{"compound": "Ca2Rh4AuSb3", "space_group": "P-4m2", "system": "197Au Mössbauer spectrum", "method": "r²SCAN", "quadrupole splitting (Au) [mm/s]": -0.07, "field gradient Vzz (Au) [×10²¹ V/m²]": -0.66, "field gradient's asymmetry (Au)": 0.00}
{"compound": "Al₃IrSr", "space_group": "Imma", "system": "193Ir Mössbauer resonance", "method": "r²SCAN", "quadrupole splitting (Ir) [mm/s]": -1.58, "field gradient Vzz (Ir) [×10²¹ V/m²]": -9.71, "field gradient's asymmetry (Ir)": 0.58}